Computed values

| compound | space group | theory | formation energy [eV/atom] |
|---|---|---|---|
| BaCr(PO4)2 | C2/m | r²SCAN+U | -2.7 |